First-principles data

Within SCAN, CsKPH5 [Cm] is found to have a mean atomic volume of 18.8 Å3/atom.
Within DFT (PBEsol), TiIrSi [Pnma] (-1% uniaxial strain along [001]) is found to have a mean atomic volume of 14.2 Å3/atom.
Within DFT (PBEsol), Fe2Co3Pd4 [C2/m] is found to have a mean atomic volume of 12.7 Å3/atom.
Ta6WMo [I4/mmm] ((110) plane strained biaxially by +0.5%) was studied in DFT (PBEsol), where its mean atomic volume equals 17.1 Å3/atom.